First-principles data

compound & symmetry & case & functional & remark & work function [eV] & measured \\
\hline
Ba2N & R-3m & (11-20) surface, 10.1 Å film & r2SCAN+D3(BJ)+SOC & - & 2.14 & - \\
SbVTe$_{4}$ & - & freestanding sheet & GGA-PBEsol & - & 4.98 & - \\
Ti3SnS8 & - & Nb substituting for Ti in a sheet, 1 in 9 & r²SCAN & - & 5.82 & - \\
(0 0 1)-oriented orthorhombic zirconium ruthenium phosphide surface & - & film thickness 14.6 Å & GGA-PBE & - & 2.94 & - \\
(1 1 0)-oriented Y$_{2}$Sc$_{3}$N$_{5}$ surface & I4/mmm & film thickness 9.3 Å & GGA-PBEsol & - & 3.25 & - \\
Hf$_{2}$ZrSe$_{3}$Te$_{3}$ & Cm & freestanding sheet, 1L & PBE+D3(BJ) & - & 4.90 & - \\
(1 0 0)-oriented Nb$_{3}$V surface & Pmma & film thickness 6.4 Å & GGA-PBEsol & - & 3.84 & - \\
(1 0 0)-oriented Co$_{2}$GeSi surface & P2$_{1}$ & film thickness 13.6 Å & GGA-PBE & - & 4.50 & - \\
MoO$_{2}$ (molybdenum(IV) oxide) & - & film, in (100) orientation,, ~9 Å thick, outermost O replaced by Se & LDA & doubtful & 5.22 & - \\
PdAl$_{2}$ & - & film, in (111) orientation,, ~14 Å thick, outermost Al replaced by Ge & GGA-PBE & - & 4.67 & - \\
(10$\bar{1}$0)-oriented ZnNiTe$_{2}$ surface & P$\bar{3}$m1 & film thickness 3.7 Å & GGA-PBE & - & 4.47 & - \\
BiTaSe$_{4}$ & P2/m & freestanding sheet, 2 layers thick & LDA & doubtful & 5.63 & - \\
(0 0 1)-oriented C54 titanium disilicide surface & Fddd & film thickness 12.7 Å & vdW-DF-cx & - & 3.79 & TiSi2 (Fddd): work function 3.95 eV \\
(0 0 1)-oriented delta-titanium(III) nitride surface & - & film thickness 12.6 Å & LDA & - & 3.21 & TiN (Fm-3m): work function 3.74 eV (approximate value) \\
CrB$_{4}$ (chromium tetraboride) & Immm & (1 1 0) slab, film thickness 9.7 Å & r²SCAN & doubtful & 5.31 & - \\
Pt2GeSi & Pmma & (100) surface, 4.9 Å film & LDA & - & 5.10 & - \\